(001)-oriented Y6NiBr10 surface in P-1, no. 2, 8.3 Å slab | MS-B86bl | calculated energy band gap 0.86 eV
(101)-oriented Ti2VGe2 surface in P4/mbm, no. 127, 10.8 Å slab | PBEsol | calculated energy band gap 0.00 eV